{"formula": "methylated amorphous SiO₂ with 2.8 × 10¹⁴ Si-CH₃/cm² and 1.4 × 10¹⁴ OH/cm² (SiOCH model)", "case": "Hf(NO3)4 adsorbed, 1.45 nm² cell, gas at 10 Pa", "xc": "transition-state theory on HSE06-D3(BJ)//r2SCAN+rVV10", "remark": "not checked against measurements; one patch of a glass that a learned potential made; the slab may have a lower form", "log10 of the equilibrium fractional coverage of the molecular (non-dissociated) precursor state at 250 °C, ignoring its reactions": -7.1}